DFT results

Cd1 K1 Na1 S4 Sn1 (space group #82) was studied in PET-OMat-S+D3(BJ) (machine-learned potential), where its formation energy equals -0.94 eV atom⁻¹. Within DFT-PBEsol, Al2 Cu3 Hf2 Ni1 (space group #156) is found to have a formation energy of -0.43 eV atom⁻¹.